Computed values

| crystal | space group | system | functional | result |
|---|---|---|---|---|
| CuPb$_2$As$_3$ | Cc | - | PET-MAD-S 1.6 (machine-learned potential) | bulk modulus B$_0$ 52 GPa |
| Sc$_4$La$_3$BiO$_{12}$ | P1 | +2% biaxial strain in the (001) plane, other dimensions held | hybrid DFT (HSE06) | computed E$_g$^dir 4.777 eV |